compound & symmetry & method & alloy formation energy referenced to the Fm$\bar{3}$m phases of nickel and silver [meV/atom] \\
\hline
tetragonal AgNi & P4/mmm, tetragonal & EAM (force field) & 204.4 \\